r2SCAN meta-GGA run on PbSr2H8 (space group No. 12) finished: density ρ = 3.864 g/cm^3, avg. NN distance rNN = 2.113 Å, unit cell dimension a = 10.07 Å, unit-cell parameter b = 7.613 Å, length of lattice vector c = 4.639 Å, angle between the a and c axes of the conventional cell = 109.4 °
HISS run on NaPuCO5 (space group P63/mmc) finished: computed bandgap = 6.02 eV
r2SCAN meta-GGA run on V2CoIn (space group Immm) finished: cell volume per atom = 14.0 Å^3/atom
DFT (PBEsol) run on Bi2Ni2Ra (space group No. 139) finished: density ρ = 10.15 g/cm^3, avg. NN distance rNN = 2.819 Å, unit cell dimension a = 4.662 Å, length of lattice vector c = 11.46 Å, average distance from the Ni site to its 4 nearest neighbors = 2.601 Å
r2SCAN meta-GGA run on Be2ZnHg5S8 (space group C2) finished: enthalpy of formation = -0.52 eV/atom
HSE06 hybrid DFT run on HgSr2AsSb (space group No. 36), (001) in-plane biaxial strain of +1%, no out-of-plane cell relaxation finished: avg. NN distance rNN = 2.953 Å, minimum first-shell coordination distance d_min of Hg = 2.777 Å, longest Hg–neighbour distance in the first coordination sphere = 3.025 Å
SOGGA run on Ti4ReSe8 (space group C2/m) (remark: doubtful: it includes the strain energy of another functional's geometry) finished: enthalpy of formation = -0.97 eV/atom
rev-vdW-DF2 run on Nb5Ge3 (space group I4/mcm) finished: computed bandgap = 0.00 eV; vs measured: band gap = 0 eV (a metal, no gap)